Calculated properties

## Zn6Zr5Y (Immm, no. 71), (001) facet, 7.1 Å film
WC results
work function: 3.28 eV

## Ni6SnTeSe (I4mm)
MACE-MPA-0 (machine-learned potential) results
atomic volume: 14.7 Å³/atom

## MgCdCu3Si (P63mc)
HSE results
theoretical band-gap energy: 0.00 eV

## RhLaSr2 (R3m, no. 160), (11-20) facet, 4.1 Å film
GGA-PBEsol results
remark: doubtful: the cells may differ in a second way, such as a distortion that only some of them made, so their differences needn't come from the stated change
density of states within about 0.2 eV of the Fermi energy: 1.336 states/eV per atom

## TaSi7C8 (Cm, no. 8), neutral Si_{C} (site 2 of 8), 32-atom cell, from the pure elements
r²SCAN+SOC results
E_f: 4.20 eV

## AlGa3P2As2 (Fmm2, no. 42), neutral v_{As}, 32-atom cell
r²SCAN results
total spin moment per cell: 1 μB
highest spin magnetic moment among all atomic sites: 0.103 μB

## Hf2V3Fe (R-3m), neutral Hf-on-Fe antisite, 24-atom cell, from the pure elements
SCAN results
remark: doubtful: it includes the strain energy of another functional's geometry
E_f: 1.66 eV

## fluorite-type In2Au, Ti_{In}, 1 in 16
r²SCAN results
lattice parameter a: 6.531 Å
average bond length at the dopant site (4 nearest neighbors): 2.721 Å
change in average atomic volume: -1.554 %

## Sr2IrCoSi2 (P-4m2), neutral Ar interstitial, 24-atom cell, from the pure elements
r²SCAN results
E_f: 1.80 eV

## NiLi2O2 (P-3m1, no. 164)
LAK results
net magnetic moment μ: 0.40 μB/atom

## AuN2Se (P-1)
PET-OMat-S+D3(BJ) (machine-learned potential) results
remark: doubtful: it relaxed to a cell whose proportions differ from the given one's by over 8%
frequency of the highest optical mode at Γ in the computed cell: 2419 cm^-1

## Mo2V5 (C2/m, no. 12), (100) facet, 4.5 Å film
r²SCAN+SOC results
density of states within about 0.2 eV of the Fermi energy: 1.217 states/eV per atom

## La2Sc4Ge3O2 (I4/mmm)
r²SCAN+rVV10 results
atomic volume: 20.0 Å³/atom

## Cu2CaSr2 (P4/mbm, no. 127), neutral v_{Ca}, 30-atom cell
HSE results
density of states within about 0.4 eV of the Fermi energy: 0.541 states/eV per atom

## Sc2YN3 (Cmcm, no. 63), (100) facet, 5.7 Å film
GGA-PBEsol results
valence band maximum below the vacuum level: 3.61 eV

## CaPb (P4/mmm), (110) surface, 15.1 Å film
r²SCAN results
theoretical band-gap energy: 0.00 eV